Calculated properties

CdHg3S4 in P-43m, on the lattice of MgHg3S4
functional: DFT (r2SCAN)
lowest optical phonon frequency at Γ (imaginary shown as negative): 10.65 cm^-1

Rh2NiCu4 in I4/mmm
functional: SevenNet-0 (machine-learned potential)
remark: doubtful: it relaxed to a cell whose proportions differ from the given one's by over 8%; without LO-TO splitting
top zone-centre optical mode: 291 cm^-1

InAl3Sb4 in Pmm2
functional: PBEsol+D3(BJ)
lowest optical phonon frequency at Γ (imaginary shown as negative): 42.36 cm^-1

CsRbLiRhBr6 in P3m1, +3% (11-20) biaxial strain, out-of-plane dimension fixed
functional: DFT (r2SCAN)
remark: without LO-TO splitting
top zone-centre optical mode: 265 cm^-1

Ti4Ru3In in P4/mmm
functional: hybrid DFT (HSE06)
theoretical electronic band gap: 0.00 eV

CuAu-ordered GaAlAs2, under 2 GPa
functional: DD-PBE0
theoretical minimum direct band gap: 1.746 eV

Na2HgSe2 in I4/mmm
functional: hybrid DFT (HSE06)
formation energy: -0.84 eV/atom

Pt3CdAg in P2/m
functional: DFT-PBEsol
density of states within about 0.4 eV of the Fermi energy: 0.586 states/eV per atom
GH: 61.93 GPa
aggregate Young's modulus Y (VRH): 168.8 GPa
Γ-point frequency of the computational cell's topmost phonon branch: 206.8 cm^-1
ΔH_mix relative to Pt3Ag2 (R-3m) and Pt3Cd2 (R-3m): -40.86 meV per atom
Poisson's ratio (Hill): 0.363

MgPt2Al in P4/mmm, on the lattice of MgAu2Al
functional: LAK
density of states within about 0.2 eV of the Fermi energy: 0.440 states/eV per atom
avg. Fermi velocity vF: 7.276 10⁵ m/s

Ba4Zr3PbO12 in Im-3m, -0.8% uniaxial strain along [111]
functional: DFT-PBEsol
mean atomic volume: 14.8 Å^3/atom

Mg2LaGdSc4Pt4 in C2/m
functional: MACE-MPA-0 (machine-learned potential)
GH: 28.82 GPa
aggregate Young's modulus Y (VRH): 75.91 GPa
Γ-point frequency of the computational cell's topmost phonon branch: 267.9 cm^-1
ΔH_mix relative to MgLaSc2Pt2 (P-3m1) and MgGdSc2Pt2 (P-3m1): 1.689 meV per atom
Poisson's ratio (Hill): 0.317
longitudinal wave velocity of the polycrystalline aggregate: 3.587 km s⁻¹

Nb2H in C222
functional: PBEsol+DMFT
max. long-lived d moment (PM state): 0.074 μB
highest instantaneous on-site magnetic moment of the d electrons: 1.728 μB
quasiparticle mass enhancement factor m*/mb: 1.106